First-principles data

* Hg3ZnSe4 (Amm2): DFT (r2SCAN) average volume per atom 27.8 Å^3/atom
* In4AlP4Sb (Imm2), +3% biaxial strain in the (001) plane: hybrid DFT (HSE06) calculated Eg^dir 0.981 eV, median photon energy of the optical transitions 4.449 eV
* Fe4PtPd (F-43m), spins parallel: DFT (r2SCAN) (remark: doubtful) spin polarization near the Fermi level -51.16 %
* SrY2S3 (P-3m1), P3m1 order with 17% unlike pairs: DFT (r2SCAN) ρ 4.367 g/cm3, ⟨dNN⟩ 2.819 Å, length of lattice vector a 4.014 Å, lattice parameter c 19.70 Å
* KAg3ZrSe2S2 (Cmm2), +2% biaxial strain in the (001) plane: DFT (PBEsol) CBM effective mass 0.28 m0
* PdAu (R-3m), +1.5% biaxial strain in the (11-20) plane: PET-OMAD-S (machine-learned potential) strain energy per atom 5.021 meV/atom, mean in-plane stress (negative in compression) 3.401 GPa
* TiMnIrSn (F-43m): BLYP average volume per atom 15.9 Å^3/atom
* GdNi2P2 (I4/mmm), +1.6% uniaxial strain along [100]: DFT (PBEsol) lattice parameter c 9.265 Å, ρ 8.029 g/cm3, ⟨dNN⟩ 2.393 Å, minimum distance from Ni to its nearest neighbors 2.248 Å, first-shell Ni bond distance (max.) 2.271 Å, average transverse strain -0.380 %